Simulation summary

compound; symmetry; case; method; remark; result
I-adatom-covered β-Mo2N(001) (Mo/N-terminated); -; cell cross-section 1.08 nm^2; rev-vdW-DF2; -; "φ (coverage 3.7 nm⁻²) 4.09 eV; Bader net charge per adsorbed species (mean) at 3.7/nm² -0.41 e; φ (coverage 4.6 nm⁻²) 4.14 eV; Bader net charge per adsorbed species (mean) at 4.6/nm² -0.40 e; φ (coverage 5.6 nm⁻²) 4.16 eV; Bader net charge per adsorbed species (mean) at 5.6/nm² -0.40 e"
S substituting for Al at the Σ3 (112)[1-10] symmetric tilt grain boundary in CsCl-type NiAl; -; one solute atom per 0.80 nm²; PBEsol; not checked against measurements; segregation energy at the most stable site, relative to a substitutional site in bulk NiAl (negative = favorable segregation) -0.75 eV
gaseous FeCp(SiH3); -; name: (cyclopentadienyl)(silyl)iron; ωB97M-V//ωB97X-D3(BJ); not checked against measurements; electron affinity E(optimized neutral) − E(optimized anion) 1.36 eV
Al3Ta; I4/mmm; (100) surface, axes: 3.8 × 3.8 × 8.6 Å; RPBE//rev-vdW-DF2; not checked against measurements; γ_surf 1.82 J/m^2